Simulation summary

We ran PBE on orthorhombic ordered Hf$_{0.5}$Ti$_{0.5}$N (Pmmn) ((001) biaxial strain, ε$_∥$ = -3%, ε$_⊥$ = 0) and found that its nearest-neighbor distance averaged over all atoms is 2.121 Å, its shortest N–neighbor distance in the first coordination shell is 2.098 Å and its maximum distance from N to its first-shell neighbors is 2.246 Å.
When PdSe2O5 (C2/c) (-3% biaxial strain in the (010) plane, other dimensions held) is calculated with rev-vdW-DF2, the nearest-neighbor distance averaged over all atoms is 1.775 Å, the shortest Se–neighbor distance in the first coordination shell is 1.719 Å and the maximum distance from Se to its first-shell neighbors is 1.815 Å.
We ran PBE on Ga5P3As2 (R3m) (-4.5% uniaxial strain along [1-100], other dimensions held) and found that its nearest-neighbor distance averaged over all atoms is 2.363 Å, its shortest P–neighbor distance in the first coordination shell is 2.348 Å and its maximum distance from P to its first-shell neighbors is 2.381 Å.
We ran rev-vdW-DF2 on trigonal ordered WSe$_{0.5}$Te$_{1.5}$ (P3m1) (-4.5% strain along [1-100], no Poisson relaxation) and found that its nearest-neighbor distance averaged over all atoms is 2.647 Å, its shortest Te–neighbor distance in the first coordination shell is 2.699 Å and its maximum distance from Te to its first-shell neighbors is 2.732 Å.
We ran PBE on trigonal BaZn$_2$CTe (P3m1) (with the lattice vectors of BaCd$_2$CTe) and found that its nearest-neighbor distance averaged over all atoms is 2.518 Å and its d$_{avg}$ (Zn site to first-shell neighbours) is 2.454 Å.
When cubic GaP (F-43m) (with the lattice vectors of GaAs) is calculated with PBE, the nearest-neighbor distance averaged over all atoms is 2.486 Å and the avg. NN distance at the P site (4 neighbors) is 2.486 Å.
When monoclinic Co$_4$B$_3$ (C2/c) (+1% strain along [100], no Poisson relaxation) is calculated with PBEsol, the nearest-neighbor distance averaged over all atoms is 1.952 Å, the shortest Co–neighbor distance in the first coordination shell is 1.981 Å and the maximum distance from Co to its first-shell neighbors is 2.230 Å.
When orthorhombic Rb$_2$PbO$_3$ (Cmcm) (with the lattice vectors of Cs$_2$PbO$_3$) is calculated with PBEsol, the nearest-neighbor distance averaged over all atoms is 2.373 Å and the avg. NN distance at the Rb site (5 neighbors) is 3.061 Å.
We ran PBE+D3(BJ) on trigonal VSnSe$_4$ (P-3m1) (under +2.4% shear between [1-100] and [0001]) and found that its nearest-neighbor distance averaged over all atoms is 2.611 Å, its shortest Se–neighbor distance in the first coordination shell is 2.543 Å and its maximum distance from Se to its first-shell neighbors is 2.691 Å.
We ran PBEsol on orthorhombic LaTaCoAu (Amm2) (with the lattice vectors of LaHfCoAu) and found that its nearest-neighbor distance averaged over all atoms is 2.596 Å and its avg. NN distance at the Ta site (7 neighbors) is 2.869 Å.
When BaSrNb2O6 (P4/mmm) is calculated with PBEsol (remark: doubtful), the nearest-neighbor distance averaged over all atoms is 2.179 Å and the lattice constant c is 8.084 Å.
We ran PBE+D3(BJ) on trigonal W$_2$Mo$_2$Se$_5$Te$_3$ (P3m1) (under +2.4% shear between [11-20] and [1-100]) and found that its nearest-neighbor distance averaged over all atoms is 2.575 Å, its shortest Se–neighbor distance in the first coordination shell is 2.526 Å and its maximum distance from Se to its first-shell neighbors is 2.561 Å.
We ran PBE on rhombohedral InGaPAs (R3m) ((0001) biaxial strain, ε$_∥$ = +1%, ε$_⊥$ = 0) and found that its nearest-neighbor distance averaged over all atoms is 2.474 Å, its shortest Ga–neighbor distance in the first coordination shell is 2.391 Å and its maximum distance from Ga to its first-shell neighbors is 2.543 Å.
We ran PBEsol on monoclinic NiCo$_2$As$_2$Cl$_2$ (Cm) (under +0.75% shear between [010] and [001]) and found that its nearest-neighbor distance averaged over all atoms is 2.208 Å, its shortest As–neighbor distance in the first coordination shell is 2.166 Å and its maximum distance from As to its first-shell neighbors is 2.456 Å.
We ran PBEsol on InPt (Pm-3m) (on the lattice of InRh) and found that its nearest-neighbor distance averaged over all atoms is 2.763 Å and its avg. NN distance at the Pt site (8 neighbors) is 2.763 Å.
When rhombohedral TiAgAl$_2$ (R3m) (with the lattice vectors of TiCuAl$_2$) is calculated with PBE, the nearest-neighbor distance averaged over all atoms is 2.727 Å and the avg. NN distance at the Ag site (12 neighbors) is 2.801 Å.
We ran PBEsol on trigonal ordered Ga$_{0.5}$Al$_{0.5}$N (P3m1) (+2% strain along [0001], no Poisson relaxation) and found that its nearest-neighbor distance averaged over all atoms is 1.926 Å, its shortest Al–neighbor distance in the first coordination shell is 1.915 Å and its maximum distance from Al to its first-shell neighbors is 1.921 Å.
When rhombohedral Sn$_2$S$_3$O$_{12}$ (R-3) ((0001) biaxial strain, ε$_∥$ = -3%, ε$_⊥$ = 0) is calculated with rev-vdW-DF2, the nearest-neighbor distance averaged over all atoms is 1.571 Å, the shortest S–neighbor distance in the first coordination shell is 1.454 Å and the maximum distance from S to its first-shell neighbors is 1.528 Å.
When InTe-II ((001) biaxial strain, ε$_∥$ = -3.6%, ε$_⊥$ = 0) is calculated with PBEsol, the nearest-neighbor distance averaged over all atoms is 2.970 Å, the shortest In–neighbor distance in the first coordination shell is 2.970 Å and the maximum distance from In to its first-shell neighbors is 3.081 Å.
We ran PBE+D3(BJ) on a sheet of Hf2SSe3 (on the lattice of Pt2SSe3) and found that its nearest-neighbor distance averaged over all atoms is 2.605 Å, its distance between the outermost atomic planes is 9.221 Å and its avg. NN distance at the Hf site (6 neighbors) is 2.639 Å.
When beta-TiCl$_3$ (P6$_3$/mcm) (with the lattice vectors of ZrCl$_3$) is calculated with PBE+D3(BJ), the nearest-neighbor distance averaged over all atoms is 2.425 Å and the avg. NN distance at the Ti site (6 neighbors) is 2.425 Å.
When orthorhombic ZrMo$_7$Si$_8$ (Pmmm) (with the lattice vectors of ZrTi$_7$Si$_8$) is calculated with PBEsol, the nearest-neighbor distance averaged over all atoms is 2.614 Å and the avg. NN distance at the Mo site (12 neighbors) is 2.746 Å.
When orthorhombic InAlPSb (Pmm2) (under +4.5% shear between [010] and [100]) is calculated with PBE, the nearest-neighbor distance averaged over all atoms is 2.548 Å, the shortest Sb–neighbor distance in the first coordination shell is 2.655 Å and the maximum distance from Sb to its first-shell neighbors is 2.790 Å.
We ran PBEsol on InBTeF4 (F-43m) (on the lattice of InBSeF4) and found that its nearest-neighbor distance averaged over all atoms is 1.860 Å and its avg. NN distance at the Te site (20 neighbors) is 3.027 Å.
We ran PBE on Sr2TiBiO6 (P4/mmm) (on the lattice of Sr2TiTaO6) and found that its nearest-neighbor distance averaged over all atoms is 2.104 Å and its avg. NN distance at the Bi site (6 neighbors) is 2.052 Å.
We ran r2SCAN on orthorhombic AuIn$_4$ (Ccce) (under +3% shear between [001] and [010]) and found that its nearest-neighbor distance averaged over all atoms is 2.859 Å, its shortest Au–neighbor distance in the first coordination shell is 2.858 Å and its maximum distance from Au to its first-shell neighbors is 2.863 Å.
We ran PBEsol on a 2D form of SrZrTe$_6$ (isotropic in-plane strain of +1.5%) and found that its nearest-neighbor distance averaged over all atoms is 3.088 Å, its distance between the outermost atomic planes is 9.061 Å, its shortest Zr–neighbor distance in the first coordination shell is 2.941 Å and its maximum distance from Zr to its first-shell neighbors is 3.216 Å.
We ran PBE on trigonal Ti$_2$NbN$_3$ (P-3m1) ((0001) biaxial strain, ε$_∥$ = -1.5%, ε$_⊥$ = 0) and found that its nearest-neighbor distance averaged over all atoms is 2.115 Å, its shortest Nb–neighbor distance in the first coordination shell is 2.185 Å and its maximum distance from Nb to its first-shell neighbors is 2.185 Å.
We ran PBEsol on monoclinic Y$_3$Sc$_2$InN$_6$ (Cm) ((010) biaxial strain, ε$_∥$ = -2.25%, ε$_⊥$ = 0) and found that its nearest-neighbor distance averaged over all atoms is 2.266 Å, its shortest In–neighbor distance in the first coordination shell is 2.298 Å and its maximum distance from In to its first-shell neighbors is 2.399 Å.
We ran r2SCAN on a 2D form of WS$_2$ (isotropic in-plane strain of +0.8%) and found that its nearest-neighbor distance averaged over all atoms is 2.416 Å, its distance between the outermost atomic planes is 3.102 Å, its shortest W–neighbor distance in the first coordination shell is 2.416 Å and its maximum distance from W to its first-shell neighbors is 2.416 Å.
We ran PBEsol on orthorhombic Ti$_3$VO$_8$ (C222) (-3% strain along [100], no Poisson relaxation) and found that its nearest-neighbor distance averaged over all atoms is 1.892 Å, its shortest V–neighbor distance in the first coordination shell is 1.875 Å and its maximum distance from V to its first-shell neighbors is 1.943 Å.
We ran PBEsol on a 2D form of TaS$_2$ (isotropic in-plane strain of +3%) and found that its nearest-neighbor distance averaged over all atoms is 2.475 Å, its distance between the outermost atomic planes is 2.976 Å, its shortest S–neighbor distance in the first coordination shell is 2.475 Å and its maximum distance from S to its first-shell neighbors is 2.475 Å.